4H-SiC (P63mc), interstitial Na, 4H polytype, charge +1, no free-carrier scattering, 1e20 defects/cm³, averaged over directions; PBEsol (partly with r²SCAN force constants) + T-matrix and Boltzmann transport (remark: the same calculation in r2SCAN missed its lab check on dopants that give free carriers; the defect's scattering is probably a little low; from a small supercell, whose images affect the defect strongly); lattice thermal conductivity at 300 K (free paths limited by boundaries to 20 nm): 24.6 W/(m K); lattice thermal conductivity at 300 K (free paths limited by boundaries to 100 nm): 57.9 W/(m K); lattice thermal conductivity at 300 K (free paths limited by boundaries to 1000 nm): 137 W/(m K)
rutile SnO2, substitutional Ge on the Sn site, neutral defects, 1 × 10²⁰ cm⁻³, directionally averaged; PBEsol (partly with r²SCAN force constants) + T-matrix and Boltzmann transport (remark: the same calculation in r2SCAN missed its lab check); lattice thermal conductivity at 300 K (with only the defect's mass change): 36.2 W/(m K); lattice thermal conductivity at 300 K (with only the defect's force-constant change): 36.1 W/(m K)
diamond (C), substitutional Au impurity, charge q = 0, 2S = 3, n_def = 1×10²⁰ cm⁻³; PBEsol (partly with r²SCAN force constants) + T-matrix and Boltzmann transport (remark: the same calculation in r2SCAN missed its lab check; leaves out scattering by the defect's spin or reorientation; from a small supercell, whose images affect the defect strongly); lattice thermal conductivity at 300 K (with only the defect's mass change): 492 W/(m K); lattice thermal conductivity at 300 K (with only the defect's force-constant change): 887 W/(m K)
cubic BN, substitutional Sb on the B site, q = +1, 1 unpaired spin, defect density 1e20 cm⁻³, without phonon-carrier scattering; HSE06 (partly with r²SCAN force constants) + T-matrix and Boltzmann transport (remark: the same calculation in r2SCAN missed its lab check on dopants that give free carriers; leaves out scattering by the defect's spin or reorientation; from a small supercell, whose images affect the defect strongly); lattice thermal conductivity at 300 K (with only the defect's mass change): 346 W/(m K)
MgO (Fm-3m), interstitial H, charge -1, no free-carrier scattering, 1e20 defects/cm³; PBEsol (partly with r²SCAN force constants) + T-matrix and Boltzmann transport (remark: the same calculation in r2SCAN missed its lab check on dopants that give free carriers; the defect's scattering is probably a little low); lattice thermal conductivity at 300 K (with only the defect's force-constant change, as if it had no mass): 40.9 W/(m K)
AlN, substitutional Cl on the N site, charge state +2, free-carrier scattering neglected, directionally averaged; PBEsol (partly with r²SCAN force constants) + T-matrix and Boltzmann transport (remark: the same calculation in r2SCAN missed its lab check on dopants that give free carriers; the defect's scattering is probably a little low); lattice thermal conductivity at 300 K (1e17 defects/cm³): 312 W/(m K); lattice thermal conductivity at 300 K (1e18 defects/cm³): 306 W/(m K); lattice thermal conductivity at 300 K (1e19 defects/cm³): 263 W/(m K); lattice thermal conductivity at 300 K (1e20 defects/cm³): 150 W/(m K); lattice thermal conductivity at 300 K (1e21 defects/cm³): 61.7 W/(m K)
GaN, substitutional Sc on the Ga site, neutral defects, 1 × 10²⁰ cm⁻³, directionally averaged; HSE06 (partly with r²SCAN force constants) + T-matrix and Boltzmann transport (remark: the same calculation in r2SCAN missed its lab check; from a small supercell, whose images affect the defect strongly); lattice thermal conductivity at 300 K (with only the defect's mass change): 201 W/(m K); lattice thermal conductivity at 300 K (with only the defect's force-constant change): 182 W/(m K)
α-Ga2O3 (R-3c, No. 167), substitutional As on the O site, charge state -1, free-carrier scattering neglected, defect concentration 1 × 10²⁰ cm⁻³; HSE06 (partly with r²SCAN force constants) + T-matrix and Boltzmann transport (remark: the same calculation in r2SCAN missed its lab check on dopants that give free carriers; the defect's scattering is probably a little low); lattice thermal conductivity at 300 K (perpendicular to c): 9.93 W/(m K); lattice thermal conductivity at 300 K (along c): 11.0 W/(m K)
alpha-Al2O3 (R-3c, No. 167), F interstitial defect, defect charge -1, conc. 1E20 cm-3, w/o free-carrier scattering, directional avg.; r²SCAN + T-matrix and Boltzmann transport (remark: this method missed its lab check on dopants that give free carriers; the defect's scattering is probably a little low); lattice thermal conductivity at 300 K (free paths limited by boundaries to 20 nm): 11.4 W/(m K); lattice thermal conductivity at 300 K (free paths limited by boundaries to 100 nm): 18.4 W/(m K); lattice thermal conductivity at 300 K (free paths limited by boundaries to 1000 nm): 27.4 W/(m K)
InP, substitutional W on the In site, q = +1, S = 2/2, without phonon–carrier scattering, n_def = 1×10²⁰ cm⁻³; HSE06 (partly with r²SCAN force constants) + T-matrix and Boltzmann transport (remark: the same calculation in r2SCAN missed its lab check on dopants that give free carriers; the defect's scattering is probably a little low; leaves out scattering by the defect's spin or reorientation); lattice thermal conductivity at 300 K (with only the defect's force-constant change): 41.2 W/(m K)
GaP, substitutional Mg on the Ga site, charge state -1, free-carrier scattering neglected; PBEsol (partly with r²SCAN force constants) + T-matrix and Boltzmann transport (remark: the same calculation in r2SCAN missed its lab check on dopants that give free carriers; the defect's scattering is probably a little low); lattice thermal conductivity at 300 K (1e17 defects/cm³): 96.8 W/(m K); lattice thermal conductivity at 300 K (1e18 defects/cm³): 95.7 W/(m K); lattice thermal conductivity at 300 K (1e19 defects/cm³): 86.2 W/(m K); lattice thermal conductivity at 300 K (1e20 defects/cm³): 52.7 W/(m K); lattice thermal conductivity at 300 K (1e21 defects/cm³): 21.3 W/(m K)
diamond cubic Si (Fd-3m), Nb on Si's site, charge +1, Nb relaxed off the site, no free-carrier scattering, 1e20 defects/cm³; HSE06 (partly with r²SCAN force constants) + T-matrix and Boltzmann transport (remark: the same calculation in r2SCAN missed its lab check on dopants that give free carriers; from a small supercell, whose images affect the defect strongly); lattice thermal conductivity at 300 K (with only the defect's mass change): 93.4 W/(m K); lattice thermal conductivity at 300 K (with only the defect's force-constant change): 87.4 W/(m K)
rutile GeO2 (P42/mnm, No. 136), substitutional Ga on the Ge site, charge state -1, free-carrier scattering neglected, directionally averaged; PBEsol (partly with r²SCAN force constants) + T-matrix and Boltzmann transport (remark: the same calculation in r2SCAN missed its lab check on dopants that give free carriers; the defect's scattering is probably a little low); lattice thermal conductivity at 300 K (1e17 defects/cm³): 44.9 W/(m K); lattice thermal conductivity at 300 K (1e18 defects/cm³): 44.9 W/(m K); lattice thermal conductivity at 300 K (1e19 defects/cm³): 44.8 W/(m K); lattice thermal conductivity at 300 K (1e20 defects/cm³): 43.3 W/(m K); lattice thermal conductivity at 300 K (1e21 defects/cm³): 34.7 W/(m K)
zinc-blende Ge0.5Si0.5, vacant Ge lattice site, ordered host, 1×10²⁰ defects per cm³ in charge state +2, excluding free-carrier scattering; HSE06 (partly with r²SCAN force constants) + T-matrix and Boltzmann transport (remark: the same calculation in r2SCAN missed its lab check on dopants that give free carriers; from a small supercell, whose images affect the defect strongly; the real, disordered material conducts heat much less well; a lower structure may have been missed; this charge state may not be the stable one; rough, as an atom is too loosely held to be harmonic); lattice thermal conductivity at 300 K (free paths limited by boundaries to 20 nm): 6.45 W/(m K); lattice thermal conductivity at 300 K (free paths limited by boundaries to 100 nm): 10.4 W/(m K); lattice thermal conductivity at 300 K (free paths limited by boundaries to 1000 nm): 13.5 W/(m K)
wurtzite ZnO (P63mc), vacancy on O's site, charge +2, no free-carrier scattering, averaged over directions; HSE06 (partly with r²SCAN force constants) + T-matrix and Boltzmann transport (remark: the same calculation in r2SCAN missed its lab check on dopants that give free carriers; the defect's scattering is probably a little low; a lower structure may have been missed; this charge state may not be the stable one); lattice thermal conductivity at 300 K (1e17 defects/cm³): 54.1 W/(m K); lattice thermal conductivity at 300 K (1e18 defects/cm³): 53.4 W/(m K); lattice thermal conductivity at 300 K (1e19 defects/cm³): 48.3 W/(m K); lattice thermal conductivity at 300 K (1e20 defects/cm³): 31.2 W/(m K); lattice thermal conductivity at 300 K (1e21 defects/cm³): 12.1 W/(m K)
zinc-blende GaAs (F-43m), N on As's site, neutral; HSE06 (partly with r²SCAN force constants) + T-matrix and Boltzmann transport (remark: the same calculation in r2SCAN missed its lab check); lattice thermal conductivity at 300 K (1e17 defects/cm³): 46.2 W/(m K); lattice thermal conductivity at 300 K (1e18 defects/cm³): 45.9 W/(m K); lattice thermal conductivity at 300 K (1e19 defects/cm³): 44.0 W/(m K); lattice thermal conductivity at 300 K (1e20 defects/cm³): 33.9 W/(m K); lattice thermal conductivity at 300 K (1e21 defects/cm³): 17.7 W/(m K)